Calculated properties

DFT-PBEsol run on fluorite-type NbH2 (Fm-3m) finished: mean density of states in a window of roughly ±0.2 eV centred on E_F = 0.322 states/eV per atom, average v_F = 5.528 10⁵ m/s, Voigt–Reuss–Hill shear modulus = 83.70 GPa, E_VRH = 219.4 GPa, single-crystal elastic constant C11 = 290.1 GPa, single-crystal elastic constant C12 = 144.5 GPa